First-principles data

Task: estimate the DFT (r2SCAN) result for AgPd$_7$O$_{12}$ in P2/m, No. 10.
Answer: volume per atom 11.3 Å³/atom

Task: estimate the DFT (PBEsol) result for Na$_3$Zr$_{12}$C$_8$O$_8$ in R$\bar{3}$m, No. 166.
Answer: compression modulus 133 GPa

Q: What does derived from HSE06, and from the study of self-trapping (r²SCAN, with the carrier's self-interaction removed), with any spin-orbit correction give for α-sodium aluminate?
A: The theoretical bandgap with any SOC correction, minus the depth of the hole polaron level is 4.67 eV.

Task: estimate the DFT (r2SCAN) result for boron nitride in F$\bar{4}$3m, No. 216.
Answer: density 3.50 g/cm³, energy relative to competing phases 59 meV/atom and cohesive energy 6.81 eV per atom
Experiment gives BN (F-43m) a density of 3.45 g/cm³ (zincblende, 298 K) and a cohesive energy of 6.7 eV per atom (zincblende).

Q: What does DFT (r2SCAN) give for the La$_2$Ir(0001) surface in R$\bar{3}$m, No. 166?
A: The work function φ is 2.60 eV.

Q: What does DFT (r2SCAN) give for Hf$_3$Sn$_2$C$_2$ in P$\bar{3}$m1, No. 164?
A: The elastic shear modulus is 89 GPa and the E-modulus is 221 GPa.

Q: What does DFT (r2SCAN) give for Fe$_4$GeBAs in P4/mbm, No. 127?
A: The volume per atom is 12.1 Å³/atom.

Task: estimate the r²SCAN+rVV10 result for the (0001) surface of RbNbSe2 in P63/mmc.
Answer: work function φ 2.08 eV

Q: What does r²SCAN+rVV10 give for Si$_2$O$_3$Cl$_2$ in R$\bar{3}$, No. 148?
A: The compression modulus is 9 GPa.

Q: What does r²SCAN+rVV10 give for Na$_3$Nb$_2$O$_4$ in P$\bar{3}$m1, No. 164?
A: The theoretical bandgap is 0.00 eV.

Q: What does DFT (r2SCAN) give for 15R-zinc sulfide?
A: The density is 4.13 g/cm³, the energy relative to competing phases is -597 meV/atom and the cohesive energy is 3.19 eV per atom.
Experimentally, ZnS (phase not stated) has a density of 4.11 g/cm³ (Irtran-2) and a cohesive energy of 147 kcal/mol, or 3.19 eV per atom.

Q: What does DFT (r2SCAN) give for manganese molybdate in Cmcm, No. 63?
A: The density is 4.30 g/cm³, the energy relative to competing phases is 25 meV/atom and the cohesive energy is 5.50 eV per atom.
In the lab, MnMoO4 (monoclinic, C2/m) shows a density of 4.05 g/cm³ (298 K).

Task: estimate the r²SCAN+rVV10 result for Rb$_3$Zr$_2$I$_7$ in P2/m, No. 10.
Answer: elongation of the Wulff shape 1.43, flatness of the equilibrium crystal shape 1.72, largest {hkl} Wulff area fraction 46 %, weighted surface energy of the Wulff shape 0.20 J/m^2, nanoparticle formation energy (size 5 nm) -1.288 eV per atom and sphericity of the Wulff shape 0.80

Q: What does hybrid DFT (HSE06) give for Nb$_9$O$_{21}$(AsO$_4$) in I$\bar{4}$, No. 82?
A: The theoretical bandgap is 3.72 eV.

Q: What does DFT (r2SCAN) give for Na$_2$MgSiSe$_4$ in C2, No. 5?
A: The elastic shear modulus is 11 GPa and the E-modulus is 29 GPa.

Task: estimate the r²SCAN+rVV10 result for Ba$_3$GaTe$_4$Cl in I4/mcm, No. 140.
Answer: weighted surface energy of the Wulff shape 0.46 J/m^2, flatness of the equilibrium crystal shape 1, elongation of the Wulff shape 1.09, sphericity of the Wulff shape 0.94 and nanoparticle formation energy (size 5 nm) -1.646 eV per atom